Computed values

Task: estimate the r²SCAN+rVV10 result for C9H13NO2S (No. 4).
Answer: average Bader volume of C 10.2 Å3, average Bader volume of H 6.1 Å3, average Bader volume of O 19.1 Å3, average Bader volume of N 14.7 Å3 and average Bader volume of S 5.7 Å3

Task: estimate the r²SCAN+rVV10 result for CsTl2NbO4 (No. 31).
Answer: average partial charge on cesium by Bader partitioning 0.85 e, average partial charge on thallium by Bader partitioning 0.70 e, average partial charge on niobium by Bader partitioning 2.62 e and average partial charge on oxygen by Bader partitioning -1.22 e